| formula | space group | system | method | remark | result |
|---|---|---|---|---|---|
| rhombohedral AgRbF₂ | R-3m, no. 166 | - | DFT-r2SCAN | - | lowest ω_opt(Γ) (< 0 if imaginary) 72.52 cm⁻¹; average ε_∞ 2.309; direction-averaged n(0) 1.520; birefringence n_∥ − n_⊥ relative to the optic axis -0.025 |
| trigonal Sn₇Ge₃PbSi | P3m1, no. 156 | pressure: 3 GPa | PET-OMat-S (machine-learned potential) | without LO-TO splitting | highest phonon wavenumber at q = 0 (without LO–TO splitting) 315 cm⁻¹ |
| MnP-type platinum monogermanide | - | - | DFT-r2SCAN | - | longest Pt–neighbour distance in the first coordination sphere 3.006 angstrom |
| rhombohedral ordered Ba₀.₅Ca₀.₅ | R-3m, no. 166 | - | r2SCAN+D3(BJ) | - | mean density of states in a window of roughly ±0.2 eV centred on E_F 1.293 states/eV per atom; avg. Fermi velocity v_F 2.825 10⁵ m/s |
| monoclinic Zr₂HfO₆ | Cm, no. 8 | - | r2SCAN+D3(BJ) | - | V/N 13.5 A^3/atom |
| monoclinic In₃Na₂Br₅ | C2/m, no. 12 | - | rev-vdW-DF2 | doubtful: it includes the strain energy of another functional's geometry | formation energy from the elements -1.28 eV per atom |
| InScZnO4 | R3m | - | LMBJ | - | effective mass of electrons 0.41 mₑ |
| orthorhombic AlGa₂PN₂ | Imm2, no. 44 | - | DFT-PBEsol | - | lowest ω_opt(Γ) (< 0 if imaginary) 128.1 cm⁻¹ |
| tetragonal Cu₂MgCa₃ | P4/mmm, no. 123 | under biaxial strain of -0.5% in the (100) plane | DFT-HSE06 | without LO-TO splitting | highest phonon wavenumber at q = 0 (without LO–TO splitting) 198 cm⁻¹ |
| tetragonal AuMnSc₂C | P4/mmm, no. 123 | pressure: 6 GPa | DFT-r2SCAN | not the ground state | a-axis lattice constant 4.465 angstrom; lattice parameter c 3.867 angstrom; density 7.620 g/cm³; mean NN distance 2.257 angstrom; minimum first-shell distance around C 1.934 angstrom; longest C–neighbour distance in the first coordination sphere 1.934 angstrom |
| monoclinic VNbSe₅ | C2, no. 5 | - | DFT-HSE06 | doubtful: the cell and its end members may not have kept one structure | mixing energy relative to Nb₂Se₅ and V₂Se₅ in the C2/c structure 188.7 meV/atom |
| tetragonal CuTiZr₂ | P4/mmm, no. 123 | under biaxial strain of +2% in the (100) plane | SevenNet-0 (machine-learned potential) | without LO-TO splitting | highest phonon wavenumber at q = 0 (without LO–TO splitting) 157 cm⁻¹ |
| chalcopyrite zinc tin arsenide | - | +1% equibiaxial strain in (001), other strain components zero | DFT (LDA) | without LO-TO splitting | highest phonon wavenumber at q = 0 (without LO–TO splitting) 243 cm⁻¹ |
| tetragonal ZnPd₅As | P4/mmm, no. 123 | - | DFT-HSE06 | - | mean density of states in a window of roughly ±0.2 eV centred on E_F 0.253 states/eV per atom; isotropic shear modulus μ (Hill approximation) 59.08 GPa; isotropic Young's modulus in the Voigt–Reuss–Hill (VRH) scheme 157.7 GPa; c11 217.1 GPa; c12 135.8 GPa; c13 126.1 GPa |
| rhombohedral AuCo₃Ca₂ | R-3m, no. 166 | - | HISS | - | calculated electronic band gap 0.00 eV |
| NaAgTe | F-43m | - | SevenNet-0 (machine-learned potential) | - | speed of sound (longitudinal, polycrystalline) 2.948 km s⁻¹; transverse sound velocity v_t of the polycrystalline aggregate 1.392 km s⁻¹; θ_D from elastic constants 154.0 K |
| Hf2AlSi2 | Immm | -1.6% biaxial strain in the (010) plane | DFT-PBEsol | without LO-TO splitting | highest phonon wavenumber at q = 0 (without LO–TO splitting) 452 cm⁻¹ |
| rhombohedral ordered In₀.₂Al₀.₈N | R3m, no. 160 | - | DFT-PBEsol | - | V/N 11.4 A^3/atom |
| rhombohedral AuK₃C₄N₄ | R3c, no. 161 | - | DFT-r2SCAN | - | V/N 20.1 A^3/atom |
| orthorhombic ordered CdS₀.₂₅Te₀.₇₅ | Amm2, no. 38 | - | MS-PBEl | - | formation energy from the elements -0.46 eV per atom |
| TaRhCoZn | I-4m2 | at 20 GPa | DFT-PBEsol | - | mean density of states in a window of roughly ±0.2 eV centred on E_F 0.348 states/eV per atom; avg. Fermi velocity v_F 5.516 10⁵ m/s |
| hexagonal Hf₂S (dihafnium sulfide) | P6₃/mmc, no. 194 | uniaxially strained by +2.4% along [11-20], zero transverse strain | DFT-HSE06 | without LO-TO splitting | highest phonon wavenumber at q = 0 (without LO–TO splitting) 315 cm⁻¹ |
| orthorhombic AlCu₅ | Cmmm, no. 65 | same cell size and shape as Ni₅Al | DFT-PBEsol | without LO-TO splitting | highest phonon wavenumber at q = 0 (without LO–TO splitting) 359 cm⁻¹ |
| tetragonal Zn₂NaCsP₂ | P4mm, no. 99 | - | DFT-PBEsol | - | c13 10.88 GPa; c33 26.83 GPa; c44 4.70 GPa; Hill-averaged Poisson ratio 0.287 |